DFT results

(110)-oriented chalcopyrite AISe surface, film thickness 4.3 Å
functional: GGA-PBEsol
IP: 5.8 eV

monoclinic NiWO4 (nickel tungsten oxide) in P21/c, (001) slab, film thickness 7.5 Å
functional: PBEsol+DMFT
highest long-lived on-site d-electron moment in the paramagnetic (PM) phase: 1.860 μB
largest instantaneous d-shell magnetic moment: 1.903 μB

(100)-oriented tetragonal Nb1 Ta1 Ti1 surface in I4mm, film thickness 4.9 Å
functional: GGA-PBEsol
DOS within ~0.2 eV of EF: 1.142 states/eV per atom

tetragonal Ir1 Si1 Sr1 in P4/nmm, neutral Si antisite on the Ir site (Si_Ir), 24 atoms per supercell, pure elements as reference
functional: GGA-PBEsol
defect formation enthalpy ΔHf: 2.1 eV